DFT results

Crystal; Symmetry; Functional; Remark; Result
PuInCdCl6; P-31c, No. 163; r2SCAN+U; -; site moments (Pu) 4.73 μB
C12H12Br4CuN2; P-1, No. 2; r2SCAN+rVV10; -; bulk modulus 11 GPa
ZnBa2N2; I4/mmm, No. 139; GW (G0W0@r2SCAN); -; calculated band gap 1.42 eV
Li4SeO5; C2/c; r²SCAN; -; "electrons per atom (filled shells, Se 4p) 1.4; band centre from the valence band top (filled shells, Se 4p) -5.99 eV; electrons per atom (filled shells, O 2p) 5.1; band centre from the valence band top (filled shells, O 2p) -2.40 eV"
GaTiF6; P-1; r2SCAN+U; -; bulk modulus 29 GPa
double perovskite DySr2SbO6; -; HSE06; 4f levels left out; calculated band gap 5.70 eV
Mn2SrCsBr8; P-3, No. 147; r2SCAN+U+rVV10; -; "quadrupole coupling size (Sr) 17.1 MHz; highest NQR line (Sr) 2.86 MHz; field gradient Vzz (Mn) -0.98 ×10²¹ V/m²; field gradient's asymmetry (Mn) 0.00; quadrupole coupling size (Mn) 7.83 MHz; highest NQR line (Mn) 2.35 MHz"
InNbTa4; C2/m, No. 12; r²SCAN; -; "quadrupole coupling size (In) 65.6 MHz; highest NQR line (In) 10.9 MHz"